Simulation summary

* Hf4TiZn5 intermetallic [P4/mmm], (101)-oriented surface, 6.3 Å film: PET-OMat-S+D3(BJ) (machine-learned potential) surface energy γ 2.26 J/m^2
* BaIrIn4 intermetallic [Pmma]: HSE06 density of states within about 0.4 eV of the Fermi energy 0.301 states/eV per atom
* In2AlPSbAs [Pm]: rev-vdW-DF2 calculated band gap 0.00 eV
* TiNbCAs(11-20) surface [P-6m2], 4.9 Å film: r²SCAN (remark: doubtful: it includes the strain energy of another functional's geometry) surface energy γ 2.23 J/m^2
* V4PS8 [F-43m], Cr incorporated on the vanadium sublattice (Cr_V), 1 in 8: BEEF-vdW density of states within about 0.4 eV of the Fermi energy 0.528 states/eV per atom, spin polarization near EF -2.18 %, total spin magnetic moment of the cell 4.202 μ_B, maximum site-projected spin moment 0.837 μ_B
* SrPtAuSn2 intermetallic, (100)-oriented film, about 9 Å thick (on the ordered crystal's own axes), with In for the outermost Sn: PBEsol (remark: doubtful) density of states within about 0.2 eV of the Fermi energy 0.506 states/eV per atom
* Ga3PAs2 [Pm]: r2SCAN+D4 ΔEf -0.47 eV/atom
* Rb2Na2Pb4SbAs3 [Cm]: HSE06 calculated band gap 0.61 eV
* HfPdSi (hafnium palladium silicide) [Pnma], Nb incorporated on the Hf sublattice (Nb_Hf), 1 in 8: LDA (remark: doubtful: it includes the strain energy of another functional's geometry) energy of substitution 0.84 eV
* V3W6Cr2, (110) film, about 8 Å thick (on the ordered crystal's own axes): HSE06 calculated band gap 0.00 eV
* epsilon-indium monoselenide, Sr incorporated on the In sublattice (Sr_In) (site 2 of 2), 1 in 16: vdW-DF2 (remark: doubtful: the moment doesn't fit the electron count, so bands are partly filled on this k-mesh) calculated gap between the highest occupied and lowest unoccupied levels 0.000 eV
* YZnRhGe2 (yttrium zinc rhodium germanide) [I-4m2], (100)-oriented surface, 4.0 Å film: r²SCAN work function Φ 4.00 eV